DFT results

Q: What does r2SCAN give for the ScIn3S6(010) surface (space group P2_1/m) (3.8 Å thick film)?
A: The surface energy is 0.23 J/m2.

Q: What does r2SCAN give for MoNi2 (space group P6/mmm)?
A: The volume is 12.0 Å³/atom.